cubic Nb (Im3̄m) (tensile loading in the [110] direction, uniaxial stress state) was studied in r²SCAN (remark: the structure may change to another form before the highest stress; past the first instability in r2SCAN), where its d_min(Nb–Nb) at peak stress (neighbor pairs of the unstrained lattice) equals 2.66 Å and its longest Nb–Nb bond length at peak stress (bonds as defined in the unstrained crystal) equals 3.88 Å.